Calculated properties

## AgFeGa4Se8 (C2), neutral V_Se defect (site 2 of 4), 28-atom supercell
GGA-PBE results
spin polarization near E_F: -70.62 %
M_tot per cell: 8 Bohr magnetons
maximum site-projected spin moment: 3.113 Bohr magnetons